bcc vanadium metal by r²SCAN => lattice constant a 2.983 Å, density 6.372 g/cm³, mean distance to the nearest neighbour 2.584 Å, shortest distance between two atoms 2.584 Å [experiment: a = 3.04 Å (bcc, 298 K), density = 6 g/cm³ (bc cubic, 293 K)]
HfTiSSe3 [C2/m, No. 12] by r2SCAN+D3(BJ) => lattice constant a 24.99 Å, lattice constant b 3.620 Å, lattice constant c 6.262 Å, density 5.992 g/cm³, mean distance to the nearest neighbour 2.520 Å, β of the conventional cell 104.2 °
VRuCoGa [F-43m, No. 216] by r²SCAN => lattice constant a 5.873 Å, density 9.202 g/cm³, mean distance to the nearest neighbour 2.543 Å, shortest distance between two atoms 2.543 Å
NpPd3 [Pm-3m, No. 221], Zn-for-Pd substitution (Zn_Pd), substitution level 1/24 by GGA-PBEsol => lattice constant a 4.083 Å, mean distance from the doped site to its 12 nearest neighbours 2.876 Å, change in volume per atom 0.537 %